According to rev-vdW-DF2//PBE0-D3(BJ), the gas-phase reaction AlFI2 → AlI2 + F (remark: not checked against measurements) has a reaction enthalpy ΔrH at T = 298 K of 624.5 kJ/mol.
According to transition-state theory on r2SCAN+rVV10, the reaction MoCl5 → MoCl4* + Cl* at a full inhibitor layer of butyltrihydroxysilane (bound by Si(nBu)(OH)3 → SiC4H11O3* + ½ H2; 5.6 per nm²) on clean TiN (100) facet (lateral cell area 1.78 nm², under 10 Pa of gas) (remark: not checked against measurements; a surface atom is drawn up, over an unknown barrier; from a constrained structure, not a true saddle; the adsorbed precursor is ionized, so this holds only at about one per cell; the final products' energy is unknown; with estimated vibrations) has a log10 of the site-normalized net reaction rate in s⁻¹ at 250 °C, with competing channels neglected of -41.7, a log10 of the site-normalized net reaction rate in s⁻¹ at 400 °C, with competing channels neglected of -32.9 and a log10 of the site-normalized net reaction rate in s⁻¹ at 550 °C, with competing channels neglected of -27.3.
At the PBEsol (partly with r2SCAN force constants) + T-matrix and Boltzmann transport level, Rh on Si's site in 4H-SiC (P63mc) (4H polytype, hexagonal (h) Si site, charge +1, no free-carrier scattering, averaged over directions) (remark: the same calculation in r2SCAN missed its lab check on dopants that give free carriers; the defect's scattering is probably a little low; rough, as it's largely extrapolated to long waves; from a small supercell, whose images affect the defect strongly) shows a κph (T = 300 K, n_def = 1 × 10²¹ cm⁻³) of 57.9 W/(m K).
According to r2SCAN ΔSCF on HSE06 geometries, a Hf atom (bonded to 6 O at 1.92 to 2.23 Å; 3.0 Å from the defect's centre; 5.9 Å into the amorphous HfO2 from the interface) at interstitial H (charge +1; 4.7 Å into the amorphous HfO2 from the interface) in a stack of amorphous HfO2 on amorphous Al2O3 (remark: atoms' shifts narrowly missed their lab check; one small model of the interface; the frozen core made Hf's shifts 21% too large in test molecules) has a Hf 4f BE shift vs. the same atom without the defect of 0.15 eV.
According to B3LYP-D4/C-PCM, Si–O bond cleavage in the silicon oxynitride cluster model Si(NHSiH3)2(OH)-OSiH3 by OH⁻ in aqueous solution (microsolvated by 3 extra waters, 1 mol/L etchant, associative route) (remark: this method missed its lab check) has a Gibbs free energy increase at 25 °C between the two points that define the ωB97M-V barrier of 52.1 kJ/mol.
According to r²SCAN, an O atom (bonded to 3 Ga at 1.83 to 1.90 Å) in amorphous In-Ga-O with In:Ga = 1:5 (defect-free quenched configuration #1) (remark: such values missed their lab check; a learned potential made the glass) has a ¹⁷O quadrupole coupling constant (C_Q) of 6.22 MHz and a ηQ of 0.33.
At the r2SCAN+rVV10//rev-vdW-DF2 level, the dissociation of adsorbed AlHF2 into adsorbed AlF2 and H on the Al/Ir-terminated IrAl(110) surface (remark: the same calculation in rev-vdW-DF2 missed its lab check; a bond is so stretched that an adsorbate may be little more than its pieces) shows a forward barrier Ea,fwd, referenced to the adsorbed reactant of 0.23 eV.
At the r2SCAN+rVV10 level, the reaction Si-O + H2 → Si-H + H-O of one molecule with one Si-O bond in amorphous HfSiO4 (at one 1.62 Å bond picked as typical, with the attacked Si bonded to 4 O, and the leaving O to 2 Si at an angle of 133° to the bond) (remark: barely checked against measurements; a learned potential made the glass; probably about 0.2 eV too low, to judge by coupled cluster on molecules; the search is unsure in glasses with a metal) shows a relative TS energy ΔETS (w.r.t. the gas-phase reactant and guest-free glass) of 2.56 eV and an activation energy relative to the molecule's lowest-energy state next to the bond of 2.64 eV.